{"compound": "Mg₂Zr₃O₈", "space_group": "C2/m, No. 12", "system": "antimony-on-zirconium substitution (site 2 of 2), 1 in every 6 substituted", "method": "DFT (LDA)", "remark": "doubtful: it includes the strain energy of another functional's geometry", "substitution energy [eV]": 7.7}
{"compound": "MgLa₃Al₂", "space_group": "P4/mmm, No. 123", "system": "gallium-on-aluminum substitution, 1 in every 8 substituted", "method": "DFT (PBEsol)", "mean density of states in a window of roughly ±0.4 eV centred on EF [states/eV per atom]": 0.761}
{"compound": "V₃Ni₂", "space_group": "I4/mmm, No. 139", "system": "(110) facet, 7.0 Å thick film", "method": "rMS-RPBEl", "mean density of states in a window of roughly ±0.2 eV centred on EF [states/eV per atom]": 1.426}
{"compound": "Ti₅Ga₂N₃", "space_group": "R3̄m, No. 166", "method": "DFT (r2SCAN)", "lattice parameter along the a axis [Å]": 2.995, "unit-cell parameter c [Å]": 47.12}
{"compound": "Mn₂Cl₂BrI", "space_group": "Cm, No. 8", "system": "silver-on-manganese substitution (next to 3 Br and 3 Cl), 1 in every 8 substituted", "method": "r2SCAN+rVV10", "remark": "doubtful: the moment doesn't fit the electron count, so bands are partly filled on this k-mesh", "net spin magnetic moment per cell [μ_B]": 4.434, "maximum local spin moment [μ_B]": 4.548}
{"compound": "zirconium ditelluride", "space_group": "C2/m, No. 12", "system": "(001) facet, 14.5 Å thick film", "method": "DFT (PBEsol)", "work function φ [eV]": 4.5}
{"compound": "In₃Ga₂AlSb₆", "space_group": "P2, No. 3", "system": "neutral oxygen interstitial, supercell size: 24 atoms, reference: pure elements", "method": "DFT (LDA)", "remark": "doubtful: it includes the strain energy of another functional's geometry", "formation enthalpy [eV]": -2.7}
{"compound": "PbSnTe₂", "space_group": "Amm2, No. 38", "system": "gallium-on-tin substitution, 1 in every 6 substituted", "method": "optB88-vdW", "theoretical width of the largest electronic gap close to EF [eV]": 0.471, "theoretical HOMO-LUMO gap [eV]": 0.000}
{"compound": "Cd2OSe", "space_group": "Pnma", "system": "(100) surface, 12.0 Å film", "method": "PBEsol+D3", "remark": "doubtful: it includes the strain energy of another functional's geometry", "E_surf [J m-2]": 0.7}
{"compound": "InTe", "space_group": "R-3m", "system": "sheet, 3 layers", "method": "vdW-DF2", "E_vac − E_CBM [eV]": 5.2}
{"compound": "Ba₃Ag₈", "space_group": "Immm, No. 71", "system": "palladium-on-silver substitution (site 3 of 4), 6.25% Pd doping", "method": "DFT (r2SCAN)", "lattice parameter along the a axis [Å]": 4.511, "lattice parameter b [Å]": 4.797, "unit-cell parameter c [Å]": 27.92, "⟨dNN⟩ (dopant site, 3-fold coordination) [Å]": 2.687, "relative change in volume per atom [%]": -1.064}
{"compound": "NaO₂Cl", "space_group": "C2/c, No. 15", "system": "(100) facet, 11.6 Å thick film", "method": "DFT (PBEsol)", "ionisation energy [eV]": 5.2}
{"compound": "In₄NP₂As", "space_group": "Cm, No. 8", "system": "(010) facet, 6.0 Å thick film", "method": "DFT (r2SCAN)", "mean distance to the closest neighbouring atom [Å]": 2.342, "slab thickness between the outermost nuclei [Å]": 4.863, "closest atom–atom distance [Å]": 2.076}
{"compound": "Sc₃RhGa₂", "space_group": "P4/mmm, No. 123", "system": "(110) facet, 7.0 Å thick film", "method": "DFT (r2SCAN)", "E_surf [J m-2]": 1.4}
{"compound": "Ti3Pd2", "space_group": "P4/mmm", "method": "HSEsol", "theoretical Eg [eV]": 0.0}
{"compound": "ordered Zr₀.₈Ti₀.₂N", "space_group": "I4/m, No. 87", "system": "neutral nitrogen interstitial, supercell of 30 atoms", "method": "DFT (r2SCAN)", "greatest distance moved by any host atom [Å]": 0.671}
{"compound": "sodium iron trifluoride", "space_group": "Pnma, No. 62", "system": "(001) facet, 8.1 Å thick film", "method": "WC", "remark": "doubtful: it includes the strain energy of another functional's geometry", "E_surf [J m-2]": 0.6}
{"compound": "ScPtZn", "space_group": "P6̄2m, No. 189", "method": "hybrid DFT (HSE06)", "elastic tensor component C33 [GPa]": 125.8, "elastic tensor component C44 [GPa]": 30.91, "isotropic Poisson ratio (VRH)": 0.410, "polycrystalline P-wave velocity [km s⁻¹]": 3.991, "S-wave velocity of the polycrystalline material [km s⁻¹]": 1.558, "Debye temperature derived from elastic moduli [K]": 202.5}
{"compound": "Ag₃Cu", "space_group": "P4/mmm, No. 123", "method": "DFT (PBEsol)", "remark": "doubtful", "mean density of states in a window of roughly ±0.4 eV centred on EF [states/eV per atom]": 0.296}
{"compound": "Pd₃Se", "space_group": "P1, No. 1", "system": "neutral palladium vacancy (9-fold site), supercell of 32 atoms", "method": "r2SCAN+rVV10", "mean density of states in a window of roughly ±0.4 eV centred on EF [states/eV per atom]": 0.482}
{"compound": "BaPbI", "space_group": "R3̄m, No. 166", "system": "atomically thin sheet, 2 monolayers", "method": "r2SCAN+D3(BJ)", "remark": "doubtful", "work function φ [eV]": 4.6}
{"compound": "Rh₂AgZn₃", "space_group": "P4/mmm, No. 123", "system": "(101) facet, 11.5 Å thick film", "method": "r2SCAN+SOC", "mean density of states in a window of roughly ±0.2 eV centred on EF [states/eV per atom]": 0.345}
{"compound": "BaSrZrS₂Te₂", "space_group": "Cmcm, No. 63", "method": "DFT (r2SCAN)", "remark": "doubtful: the gap is so narrow that the bands may be inverted", "average electron effective mass [m_0]": 0.29}
{"compound": "TiMo₃N₄", "space_group": "P3m1, No. 156", "system": "carbon-on-nitrogen substitution (site 1 of 8), 12.5% C doping", "method": "DFT (r2SCAN)", "mean density of states in a window of roughly ±0.4 eV centred on EF [states/eV per atom]": 0.389}
{"compound": "Bi2O2Se", "space_group": "I4/mmm", "system": "Cr substituting for Bi, 1 in 10", "method": "r2SCAN+rVV10", "remark": "doubtful: the result may have an error that comes from the set-up or the analysis", "maximum local spin moment [μ_B]": 2.706}
{"compound": "MoTlOCl4", "space_group": "C2", "system": "sheet, 2 layers", "method": "r2SCAN+rVV10", "theoretical Eg [eV]": 0.9}
{"compound": "WTiMo₂Se₇S", "space_group": "P1, No. 1", "system": "well-separated dopants", "method": "r2SCAN+D3(BJ)", "remark": "doubtful: the reference from which the result counts may be unsound", "pair binding energy (negative = bound) [eV]": 0.112}
{"compound": "RhPtNi2", "space_group": "I-4m2", "system": "(100) surface, 5.5 Å film", "method": "TASK", "mean density of states in a window of roughly ±0.2 eV centred on EF [states/eV per atom]": 1.211, "near-EF spin polarization [%]": -61.11, "maximum local spin moment [μ_B]": 1.122}
{"compound": "NaTl₂AlF₆", "space_group": "Fm3̄m, No. 225", "method": "hybrid DFT (HSE06)", "average electron effective mass [m_0]": 0.48}
{"compound": "IrSn₂", "space_group": "Fm3̄m, No. 225", "system": "arsenic-on-tin substitution, 1 in every 16 substituted", "method": "SOGGA", "mean density of states in a window of roughly ±0.4 eV centred on EF [states/eV per atom]": 0.429}
{"compound": "RuIr₂Co₂", "space_group": "P3̄m1, No. 164", "system": "(101̄0) facet, 6.9 Å thick film", "method": "DFT (PBEsol)", "mean distance to the closest neighbouring atom [Å]": 2.448, "slab thickness between the outermost nuclei [Å]": 5.857, "closest atom–atom distance [Å]": 2.275}
{"compound": "Au₂Ag₃", "space_group": "Fdd2, No. 43", "method": "DFT (PBEsol)", "formation enthalpy [eV atom⁻¹]": 0.0}